First-principles data

r2SCAN meta-GGA run on monoclinic GaNi2Y4Ge4 [C2/m] finished: single-crystal elastic constant C44 = 69.1 GPa, single-crystal elastic constant C55 = 47.8 GPa, single-crystal elastic constant C66 = 72.6 GPa, single-crystal elastic constant C15 = -11.5 GPa, single-crystal elastic constant C25 = 8.5 GPa, single-crystal elastic constant C35 = 1.6 GPa
r2SCAN meta-GGA run on tetragonal InPd2Th2 [P4/mbm] finished: single-crystal elastic constant C11 = 144 GPa, single-crystal elastic constant C12 = 79.0 GPa, single-crystal elastic constant C13 = 94.0 GPa, single-crystal elastic constant C33 = 146 GPa, single-crystal elastic constant C44 = 38.8 GPa, single-crystal elastic constant C66 = 40.6 GPa
r2SCAN meta-GGA run on hexagonal GaNi3Ta2 [P63/mmc] finished: single-crystal elastic constant C11 = 343 GPa, single-crystal elastic constant C12 = 136 GPa, single-crystal elastic constant C13 = 165 GPa, single-crystal elastic constant C33 = 366 GPa, single-crystal elastic constant C44 = 89.4 GPa
r²SCAN+U run on MgCr2Ge4O12 [C2] finished: single-crystal elastic constant C44 = 56.5 GPa, single-crystal elastic constant C55 = 79.8 GPa, single-crystal elastic constant C66 = 88.9 GPa, single-crystal elastic constant C15 = 21.4 GPa, single-crystal elastic constant C25 = -15.4 GPa, single-crystal elastic constant C35 = 0.3 GPa
r2SCAN meta-GGA run on tetragonal Ag3PdHf2 [P4mm] finished: single-crystal elastic constant C11 = 172 GPa, single-crystal elastic constant C12 = 147 GPa, single-crystal elastic constant C13 = 103 GPa, single-crystal elastic constant C33 = 230 GPa, single-crystal elastic constant C44 = 66.3 GPa, single-crystal elastic constant C66 = 110 GPa
r²SCAN+rVV10 run on BaAgScTe3 [P21/m] finished: single-crystal elastic constant C44 = 24.7 GPa, single-crystal elastic constant C55 = 15.4 GPa, single-crystal elastic constant C66 = 35.5 GPa, single-crystal elastic constant C15 = -7.2 GPa, single-crystal elastic constant C25 = -1.7 GPa, single-crystal elastic constant C35 = 4.3 GPa
r²SCAN+rVV10 run on orthorhombic Y2Se3 [Fddd] finished: single-crystal elastic constant C11 = 72.2 GPa, single-crystal elastic constant C12 = 22.2 GPa, single-crystal elastic constant C13 = 34.9 GPa, single-crystal elastic constant C22 = 99.9 GPa, single-crystal elastic constant C23 = 17.2 GPa, single-crystal elastic constant C33 = 94.6 GPa
r²SCAN+U run on mullite-type Mn2PrO5 finished: single-crystal elastic constant C44 = 90.6 GPa, single-crystal elastic constant C55 = 71.2 GPa, single-crystal elastic constant C66 = 73.4 GPa
r2SCAN meta-GGA run on orthorhombic ZnNi4La [Cmmm] finished: single-crystal elastic constant C44 = 39.2 GPa, single-crystal elastic constant C55 = 84.9 GPa, single-crystal elastic constant C66 = 40.4 GPa
r2SCAN meta-GGA run on cubic Cu3BaS3 [Pm-3n] finished: single-crystal elastic constant C11 = 99.2 GPa, single-crystal elastic constant C12 = 66.6 GPa, single-crystal elastic constant C44 = 9.1 GPa
r2SCAN meta-GGA run on CrPd2Pt8 [C2/m] finished: single-crystal elastic constant C46 = -1.5 GPa
r²SCAN+U run on orthorhombic CrY2SbO7 [Imma] finished: single-crystal elastic constant C11 = 338 GPa, single-crystal elastic constant C12 = 120 GPa, single-crystal elastic constant C13 = 114 GPa, single-crystal elastic constant C22 = 348 GPa, single-crystal elastic constant C23 = 120 GPa, single-crystal elastic constant C33 = 344 GPa
r2SCAN meta-GGA run on orthorhombic Ga4Fe3Sc2 [Fmmm] finished: single-crystal elastic constant C44 = 63.4 GPa, single-crystal elastic constant C55 = 14.3 GPa, single-crystal elastic constant C66 = 58.5 GPa
r2SCAN meta-GGA run on YNi6Si6 [P-4b2] finished: single-crystal elastic constant C11 = 296 GPa, single-crystal elastic constant C12 = 131 GPa, single-crystal elastic constant C13 = 123 GPa, single-crystal elastic constant C33 = 303 GPa, single-crystal elastic constant C44 = 87.9 GPa, single-crystal elastic constant C66 = 90.4 GPa
r2SCAN meta-GGA run on SrCaZn2F8 [I-4] finished: single-crystal elastic constant C11 = 115 GPa, single-crystal elastic constant C12 = 62.1 GPa, single-crystal elastic constant C13 = 47.6 GPa, single-crystal elastic constant C33 = 106 GPa, single-crystal elastic constant C44 = 22.8 GPa, single-crystal elastic constant C66 = 15.7 GPa
r²SCAN+rVV10 run on monoclinic KC6OF5·2H2O [C2/c] finished: single-crystal elastic constant C46 = -5.3 GPa
r²SCAN+rVV10 run on triclinic C10H5F3N4S [P-1] finished: single-crystal elastic constant C24 = -1.2 GPa, single-crystal elastic constant C25 = 1.2 GPa, single-crystal elastic constant C26 = 2.4 GPa, single-crystal elastic constant C34 = 0.9 GPa, single-crystal elastic constant C35 = 2.9 GPa, single-crystal elastic constant C36 = -2.3 GPa
r2SCAN meta-GGA run on orthorhombic FeHf2Sc [Cmcm] finished: single-crystal elastic constant C44 = 12.3 GPa, single-crystal elastic constant C55 = 51.8 GPa, single-crystal elastic constant C66 = 49.9 GPa
r2SCAN meta-GGA run on monoclinic InPt2Ca2Ge3 [Cm] finished: single-crystal elastic constant C11 = 82.7 GPa, single-crystal elastic constant C12 = 57.8 GPa, single-crystal elastic constant C13 = 26.7 GPa, single-crystal elastic constant C22 = 159 GPa, single-crystal elastic constant C23 = 93.6 GPa, single-crystal elastic constant C33 = 111 GPa
r²SCAN+rVV10 run on Ba5PdSe4 [I4/mmm] finished: single-crystal elastic constant C11 = 66.5 GPa, single-crystal elastic constant C12 = 37.6 GPa, single-crystal elastic constant C13 = 13.1 GPa, single-crystal elastic constant C33 = 89.0 GPa, single-crystal elastic constant C44 = 15.1 GPa, single-crystal elastic constant C66 = 38.8 GPa
r2SCAN meta-GGA run on tetragonal Al2Sc3 [P42/mnm] finished: single-crystal elastic constant C11 = 132 GPa, single-crystal elastic constant C12 = 52.0 GPa, single-crystal elastic constant C13 = 47.1 GPa, single-crystal elastic constant C33 = 134 GPa, single-crystal elastic constant C44 = 63.3 GPa, single-crystal elastic constant C66 = 64.6 GPa
r2SCAN meta-GGA run on Sc6CO2N2 [C2/m] finished: single-crystal elastic constant C11 = 328 GPa, single-crystal elastic constant C12 = 86.4 GPa, single-crystal elastic constant C13 = 72.2 GPa, single-crystal elastic constant C22 = 337 GPa, single-crystal elastic constant C23 = 78.4 GPa, single-crystal elastic constant C33 = 313 GPa
r2SCAN meta-GGA run on orthorhombic NbGaMg2N4 [Pmn21] finished: single-crystal elastic constant C44 = 73.1 GPa, single-crystal elastic constant C55 = 74.1 GPa, single-crystal elastic constant C66 = 58.6 GPa
r2SCAN meta-GGA run on orthorhombic Au3PtLa2 [Pmm2] (remark: elastically unstable) finished: single-crystal elastic constant C11 = 95.8 GPa, single-crystal elastic constant C12 = 69.2 GPa, single-crystal elastic constant C13 = 42.5 GPa, single-crystal elastic constant C22 = 137 GPa, single-crystal elastic constant C23 = 120 GPa, single-crystal elastic constant C33 = 146 GPa